Calculated properties

Within DFT-r2SCAN, CaMgAl (P$\bar{6}$2m, No. 189) is found to have a heat of formation of -0.18 eV atom⁻¹. Within vdW-DF2, the (11-20) surface of CoCu2Al (R3m) (7.8 Å film) is found to have an electronic density of states near the Fermi level (within about 0.2 eV) of 0.719 states/eV per atom, a near-E$_{F}$ spin polarization of -35.02 % and a maximum local spin moment of 1.286 μB. A neutral Se vacancy (next to 1 Cu and 3 Ti) in CuTi$_{4}$InSe$_{8}$ (I$\bar{4}$m2, No. 119) (28-atom supercell) was studied in DFT-HSE06, where its electronic density of states near the Fermi level (within about 0.4 eV) equals 0.040 states/eV per atom, its near-E$_{F}$ spin polarization equals 91.84 %, its total magnetic moment per cell equals 8 μB and its maximum local spin moment equals 0.937 μB. A neutral F interstitial in AsS (C2/m) (36-atom cell, As-rich) was studied in r2SCAN+D3(BJ) (remark: doubtful: it relaxed to a cell whose proportions differ from the given one's by over 8%), where its defect formation enthalpy ΔH$_{f}$ equals -2.57 eV. Tl$_{2}$Pb$_{2}$Se$_{3}$ (C2/m, No. 12) was studied in DFT-HSE06, where its heat of formation equals -0.50 eV atom⁻¹. Within MACE-MPA-0 (machine-learned potential), Ba$_{3}$Au$_{4}$Cu$_{2}$ (010) (C2/m, No. 12) (6.9 Å slab) is found to have an E$_{surf}$ of 0.58 J/m2. Within SCAN+rVV10, SnPbSeTe (C2, No. 5) is found to have a Pb$_{2}$SeTe–Sn$_{2}$SeTe mixing energy (Pmm2 endmembers as reference) of 1.061 meV atom⁻¹. Within DFT (LDA), CaNbB$_{4}$ (11$\bar{2}$0) (P6/mmm, No. 191) (4.6 Å slab) (remark: doubtful) is found to have an electronic density of states near the Fermi level (within about 0.2 eV) of 0.320 states/eV per atom. Within HISS, In$_{2}$PSb (I$\bar{4}$2d, No. 122) is found to have a theoretical lowest direct band-gap energy E$_{dir}$ of 1.027 eV and a harmonic mean of the directional hole effective masses of 0.142 m_e. Within DFT-r2SCAN, CdHgSSe (11$\bar{2}$0) (P3m1, No. 156) (8.5 Å slab) is found to have an E$_{surf}$ of 0.25 J/m2. Within DFT-HSE06, InAlS$_{2}$ (010) (Ima2, No. 46) (9.0 Å slab) is found to have an E$_{surf}$ of 0.22 J/m2. Within DFT-PBEsol, InNbO$_{4}$ (P2/c, No. 13) is found to have a compression modulus of 174 GPa. When it is measured, the bulk modulus is 179 GPa (wolframite).